cleavage of N₂H₄* into NH₂NH* and H* on the (0001) face of ruthenium predosed with 1.9 chd per square nanometre, 1.59 nm² cell, chd: 1,3-cyclohexadiene by RPBE//rev-vdW-DF2 => barrier height from the adsorbed reactant to the transition state 0.79 eV, E_a,rev (from separately adsorbed products) 1.57 eV
decomposition of chemisorbed or physisorbed CH₃NH to surface-bound CH₂NH and H on Al/Ru-terminated RuAl(110) by rev-vdW-DF2 (remark: this method missed its lab check) => barrier height from the adsorbed reactant to the transition state 0.47 eV
Si₃H₈* → SiH₃SiHSiH₃* + H* on δ-Ni₂Si(100) (b < a < c), Ni-terminated, 5.7 Cl nm⁻² precoverage, supercell area of 1.05 nm² by rev-vdW-DF2 (remark: this method missed its lab check on clean surfaces' barriers; an adsorbed state may be short-lived; it may split as it lands) => barrier height from the adsorbed reactant to the transition state 0.26 eV
the reaction SiCl2I* → SiCl2* + I* on Si/Ti-terminated Ti5Si3(0001) by r2SCAN+rVV10//rev-vdW-DF2 (remark: the same calculation in rev-vdW-DF2 missed its lab check; run without spin, with rev-vdW-DF2's change with spin added; the program warned about an electronic state) => barrier height from the adsorbed reactant to the transition state 0.74 eV
ring ligand detachment from adsorbed Ti(cyclo[CCHCHCHCH]) to form Ti* and cyclo[CCHCHCHCH]* on the mixed N–Ti termination of TiN(100) by rev-vdW-DF2 (remark: this method missed its lab check) => barrier height from the adsorbed reactant to the transition state 2.98 eV
SiHN(CH₃)₂* → N(CH₃)₂* + SiH* on the Ni/Si-terminated NiSi(010) surface (b < a < c) by RPBE//rev-vdW-DF2 => barrier height from the adsorbed reactant to the transition state 0.22 eV
the reaction Zr(CH3CH(CH2)CH3)I3* → Zr(CH3C(CH2)CH3)I3* + H* on Al-terminated D023-ZrAl3(110) by rev-vdW-DF2 (remark: this method missed its lab check; the barrier may be too low, as DFT didn't follow the whole path) => barrier height from the adsorbed reactant to the transition state 0.54 eV
reaction CoCp(CO)2* → CoCp(CO)* + CO* on Co/Si-terminated CoSi2(110) by r2SCAN+rVV10//rev-vdW-DF2 (remark: the same calculation in rev-vdW-DF2 missed its lab check; it probably has a faster way to split) => barrier height from the adsorbed reactant to the transition state 0.50 eV, apparent activation energy relative to the gas-phase reactant -1.60 eV
the reaction HCOOH* → HCO* + OH* on Rh(211) precovered with 1.7 (EtCp) per nm², 1.78 nm² cell by optB88-vdW//rev-vdW-DF2 (remark: the same calculation in rev-vdW-DF2 missed its lab check on clean surfaces' barriers) => barrier height from the adsorbed reactant to the transition state 0.56 eV, E_a,rev (from separately adsorbed products) 1.12 eV
the reaction SiH3Cl* → SiH2Cl* + H* on Si-terminated PtSi(011) (axes b < a < c) precovered with 4.4 PF3 per nm², 1.58 nm² cell by r2SCAN+rVV10//rev-vdW-DF2 (remark: the same calculation in rev-vdW-DF2 missed its lab check on clean surfaces' barriers; the layer rearranges into a lower form than its reference; the layer has a lower arrangement that the search missed; counts from the reactant's rearranged layer; the search may have missed a lower arrangement of the layer; the top lies below the separated reactants or products) => barrier height from the adsorbed reactant to the transition state -0.01 eV
HCOOH* dissociation to COOH* and H* on the Ir(111) surface at a Cp precoverage of 1.9 nm⁻², supercell area of 1.61 nm² by RPBE//rev-vdW-DF2 (remark: the layer has a lower arrangement that the search missed; the reactant is unbound in this method, so this means little) => barrier height from the adsorbed reactant to the transition state 0.32 eV
reaction AlH3(N(CH3)3)* → AlH2(N(CH3)3)* + H* on Al/Ni-terminated NiAl(110) precovered with 3.7 (Cp) per nm², supercell area of 1.64 nm² by rev-vdW-DF2 (remark: this method missed its lab check on clean surfaces' barriers; the layer rearranges into a higher form than its reference, and a lower one may exist) => barrier height from the adsorbed reactant to the transition state 0.10 eV, apparent activation energy relative to the gas-phase reactant -0.98 eV